r²SCAN gives La5Si2Sb [No. 140] a La 5d electron count per atom (filled states) of 2.2, a normalized first moment of the occupied La 5d projected density of states about E_F of -1.56 eV, a La 4f electron count per atom (filled states) of 0.1, a normalized first moment of the occupied La 4f projected density of states about E_F of -1.36 eV, a Si 3p electron count per atom (filled states) of 2.8 and a normalized first moment of the occupied Si 3p projected density of states about E_F of -2.05 eV.
r²SCAN gives Au5In2Sn2 [No. 12] a formation enthalpy of -0.16 eV atom⁻¹.
r²SCAN predicts that Ba2Pt3Sn5 [No. 72] has a nearest-neighbour Pt–Sn distance of 2.70 angstrom and a nearest-neighbour Ba–Sn distance of 3.40 angstrom.
HSE06 gives TaPtTe5 [No. 63] a theoretical band gap including spin-orbit coupling of 0.00 eV.